Calculated properties

monoclinic zirconium oxide, niobium replacing zirconium neighboring the oxygen vacancy, charge -2, spin 1/2, on the O site with 4 Zr at a mean 2.21 Å, about C1 symmetry, nucleus: Zr with 6 O at 2.02 to 2.35 Å, 3.13 Å from the atom with the most spin / HSE (remark: hardly checked against measurements for such a metal; the isotropic part is numerically unsure by about 3 MHz; the isotropic part lacks core polarization) / isotropic ⁹¹Zr HFCC: 8.22 MHz
ZrSiO4 (space group I41/amd), N on O's site next to P on Si's site, charge +1, spin 1/2, about Cs symmetry, nucleus: Zr with 7 O at 2.12 to 2.42 Å and 1 N at 2.33 Å, 2.33 Å from the atom with the most spin / HSE (remark: the isotropic part is numerically unsure by about 3 MHz; the isotropic part lacks core polarization) / isotropic ⁹¹Zr HFCC: 8.05 MHz
ordered Hf0.5Zr0.5O2 (space group Pc, monoclinic), gallium replacing hafnium neighboring the oxygen vacancy, polar orthorhombic phase, Hf and Zr in alternate (001) planes, charge -2, spin 1/2, on the O site with 2 Hf and 1 Zr at a mean 2.11 Å, about C1 symmetry, nucleus: Zr with 7 O at 2.04 to 2.25 Å, 3.52 Å from the atom with the most spin / DD-PBE0 on HSE06 geometries (remark: hardly checked against measurements for such a metal; much of the isotropic part may be the PAW potential's error; the isotropic part is numerically unsure by about 3 MHz; the orbital term is left out, and may be large; the isotropic part lacks core polarization) / isotropic ⁹¹Zr HFCC: -8.65 MHz
wurtzite AlN (space group P63mc), Zr on Al's site next to a vacancy of N, charge +1, spin 1/2, about Cs symmetry, nucleus: Zr with 4 N at 2.04 to 2.79 Å, part of the defect and with the most spin / DD-PBE0 on HSE06 geometries (remark: hardly checked against measurements for such a metal; much of the isotropic part may be the PAW potential's error; the isotropic part is numerically unsure by about 3 MHz; the orbital term is left out, and may be large; the isotropic part lacks core polarization) / isotropic ⁹¹Zr HFCC: 36.5 MHz